According to PBEsol + Boltzmann transport with a constant mean free path, SrNi5P3 in Cmcm, No. 63 (r2SCAN-optimized geometry with lattice parameters a < c < b) (remark: the same calculation in r2SCAN missed its lab check) has a Hall carrier concentration n_H at 295 K (from the magnitude of the mean R_H) of 14.0 ×10²² cm⁻³ and a Hall mobility μ_H at 295 K per nanometer of mean free path of 0.213 cm²/(V s).